First-principles data

Within r2SCAN+rVV10, a film of Ir (111) on MgF₂ (100) (remark: this method failed a lab check: a work of adhesion's change between two substrates) is found to have a work of separation of 0.350 J/m^2, a work of adhesion (capped at twice the metal surface energy) of 0.350 J/m^2 and a Young–Dupré contact angle of 152 °.